anatase TiO₂, interstitial H atom complexed with an O-site vacancy (Hᵢ–V_O), charge +1, atom: Ti with 6 O at 1.91 to 2.02 Å, 4.3 Å from the defect by HSE06 ΔSCF on r2SCAN geometries (remark: such values missed their lab check, which had only other elements; the H fills the vacancy) => binding-energy shift of the Ti 2p photoemission peak from its position in the defect-free material 0.18 eV